DFT results

* V3Ir on BeTe(001): r²SCAN interface energy 1.78 J/m²
* Zr₃Cu₄Si₂/AlGaN₂(000-1): r²SCAN interface energy 0.08 J/m²
* NbAl₃/GaAs(100): r²SCAN interface energy 1.06 J/m²
* Er3Si5 on 4H-SiC(000-1): r²SCAN interface energy 1.20 J/m²
* Sc₂Pt/O-terminated diamond(100): r²SCAN interface energy -5.50 J/m²
* Ti/InGaAs₂(001): r²SCAN interface energy -0.89 J/m²
* PtSi on CdSe(000-1): r²SCAN interface energy 0.77 J/m²
* Zr/CdS(000-1): r²SCAN interface energy -2.00 J/m²